DFT results

r2SCAN meta-GGA run on triclinic V2OF5 (P1) finished: crystal density = 3.53 g/cm3, E_hull (compound itself excluded from the hull) = -2 meV atom⁻¹, cohesive energy (E_coh) = 5.21 eV per atom
r2SCAN+rVV10 run on tetragonal Al4Sb3P (I-42m) finished: crystal density = 3.92 g/cm3, E_hull (compound itself excluded from the hull) = 31 meV atom⁻¹, cohesive energy (E_coh) = 3.69 eV per atom
r2SCAN+D4 run on HfAg3 (P4/nmm) finished: crystal density = 11.35 g/cm3, E_hull (compound itself excluded from the hull) = 37 meV atom⁻¹, density of states at the Fermi level = 0.39 per eV per atom
r2SCAN meta-GGA run on tetragonal ZrPt2Cu (P4/mmm) finished: crystal density = 14.37 g/cm3, E_hull (compound itself excluded from the hull) = 160 meV atom⁻¹, cohesive energy (E_coh) = 5.97 eV per atom, density of states at the Fermi level = 0.64 per eV per atom
r2SCAN meta-GGA run on monoclinic SrCa5O6 (C2/m) finished: crystal density = 3.70 g/cm3, E_hull (compound itself excluded from the hull) = 19 meV atom⁻¹, cohesive energy (E_coh) = 5.60 eV per atom
r2SCAN meta-GGA run on zinc-blende GeC (F-43m) finished: crystal density = 5.90 g/cm3, E_hull (compound itself excluded from the hull) = 368 meV atom⁻¹, cohesive energy (E_coh) = 5.38 eV per atom
r2SCAN+rVV10 run on tetragonal Nd5Bi4Te (I4/m) finished: crystal density = 8.33 g/cm3, E_hull (compound itself excluded from the hull) = 0 meV atom⁻¹, density of states at the Fermi level = 0.24 per eV per atom
vdW-DF-cx run on rhombohedral Bi2Ge3Te6 (R3m) finished: crystal density = 7.12 g/cm3, E_hull (compound itself excluded from the hull) = 30 meV atom⁻¹, density of states at the Fermi level = 0.14 per eV per atom [expt.: density 7.15 g/cm³ (directly measured density)]
DFT-LDA run on ZrSiTe (P4/nmm) finished: crystal density = 6.74 g/cm3, E_hull (compound itself excluded from the hull) = -64 meV atom⁻¹, density of states at the Fermi level = 0.09 per eV per atom [expt.: density 6.309 g/cm³ (tetragonal, X-ray density from lattice parameters)]
r2SCAN+rVV10 run on Li3SbO4 (P2/c) finished: crystal density = 4.61 g/cm3, E_hull (compound itself excluded from the hull) = -47 meV atom⁻¹, cohesive energy (E_coh) = 4.45 eV per atom
r2SCAN meta-GGA run on Lu2WO6 (P212121) finished: crystal density = 9.34 g/cm3, E_hull (compound itself excluded from the hull) = 25 meV atom⁻¹, cohesive energy (E_coh) = 7.00 eV per atom
rev-vdW-DF2 run on hexagonal Ge2Sb2Te5 (P-3m1) finished: crystal density = 6.23 g/cm3, E_hull (compound itself excluded from the hull) = 23 meV atom⁻¹, density of states at the Fermi level = 0.08 per eV per atom [expt.: density 6.35 g/cm³ (trigonal, single crystal, X-ray density)]
r2SCAN meta-GGA run on monoclinic MgAuF5 (C2/c) finished: crystal density = 5.43 g/cm3, E_hull (compound itself excluded from the hull) = 20 meV atom⁻¹, cohesive energy (E_coh) = 3.67 eV per atom
r2SCAN meta-GGA run on tetragonal Sc3InS6 (I4_1/amd) finished: crystal density = 3.19 g/cm3, E_hull (compound itself excluded from the hull) = 13 meV atom⁻¹, cohesive energy (E_coh) = 5.03 eV per atom
r2SCAN meta-GGA run on monoclinic Sr2Ti3O8 (C2/m) finished: crystal density = 4.84 g/cm3, E_hull (compound itself excluded from the hull) = 28 meV atom⁻¹, cohesive energy (E_coh) = 6.50 eV per atom
r2SCAN+rVV10 run on AgIn5Te8 (P-42m) finished: crystal density = 5.78 g/cm3, E_hull (compound itself excluded from the hull) = -4 meV atom⁻¹, cohesive energy (E_coh) = 3.00 eV per atom